r2SCAN gives LuSc2F9 (R-3) (remark: doubtful) a me* of 6.22 m₀.
PBEsol+SOC gives KRhSe2 (No. 160) a me* of 0.31 m₀.
rVV10 gives YFClI (R3m) a me* of 0.85 m₀.
PBEsol gives MgPbSeS (No. 1) (remark: doubtful: it relaxed to a cell whose proportions differ from the given one's by over 8%) a me* of 0.35 m₀.
PBEsol predicts that NaCuS (P4/nmm) has a me* of 0.11 m₀.
PBEsol predicts that SrCa2Se3 (No. 164) has a me* of 0.37 m₀.
r2SCAN predicts that SrZrAsPO8 (No. 8) (remark: doubtful) has a me* of 1.46 m₀.
r²SCAN+D3(BJ) gives Hf2ZrS3Se3 (P3m1) a me* of 0.61 m₀.
r2SCAN gives MgCd6SeTe6 (No. 160) a me* of 0.11 m₀.
HSE06 predicts that TiCrSi3C5 (No. 156) has a me* of 0.85 m₀.
r2SCAN predicts that Ca4NSbTe (No. 63) has a me* of 0.31 m₀.
TM gives TlInSeCl6 (No. 82) a me* of 0.50 m₀.
r2SCAN gives Li2SrS2 (P-3m1) a me* of 0.65 m₀.
rVV10 predicts that B2BrI5 (No. 6) has a me* of 1.47 m₀.
LDA predicts that MgAl2Se4 (No. 121) has a me* of 0.18 m₀.
PBEsol+SOC gives barium thioaluminate (No. 97) (remark: doubtful) a me* of 0.62 m₀.